Computed values

We ran r²SCAN on LaGdO3 (Pnma) and found that its ∂Eg/∂p is -3.0 meV/GPa, its computed volumetric deformation potential of the energy gap is 0.40 eV, its computed dE_g^dir/d ln V is 0.43 eV, its d ln μ/d ln V of the magnetic moment μ is 0.02 and its B is 136 GPa.

When MgCo3P8O24 (C2) is calculated with r²SCAN+U, the ∂Eg/∂p is -21.7 meV/GPa, the computed volumetric deformation potential of the energy gap is 1.47 eV, the computed dE_g^dir/d ln V is 1.51 eV, the d ln μ/d ln V of the magnetic moment μ is 0.00 and the B is 67.8 GPa.

When CuInP2Se6 (P-31c) is calculated with r²SCAN+rVV10, the ∂Eg/∂p is -5.0 meV/GPa, the computed volumetric deformation potential of the energy gap is 0.13 eV, the computed dE_g^dir/d ln V is -0.03 eV and the B is 26.1 GPa.

When MgZrSe3 (P21/m) is calculated with r²SCAN+rVV10, the ∂Eg/∂p is -53.9 meV/GPa, the computed volumetric deformation potential of the energy gap is 2.59 eV, the computed dE_g^dir/d ln V is 2.59 eV and the B is 48.0 GPa.